DFT results

## elemental ruthenium in P63/mmc, cleavage along a (0001) plane doped with Fe at Ru sites, 3.95 Fe atoms/nm² (1 per 4 primitive surface cells), charge-neutral supercell, cleaved between atomic layers 2.13 Å apart
r2SCAN+rVV10 on r2SCAN geometries results
remark: not checked against measurements
change in the work of rigid separation from the pure host value, per iron atom: -0.58 eV
rigid-block cohesive strength estimated at the separation of maximum traction in r2SCAN: 39.5 GPa
relative change in peak traction compared with the pure crystal, estimated at the r2SCAN peak opening: -5.9 %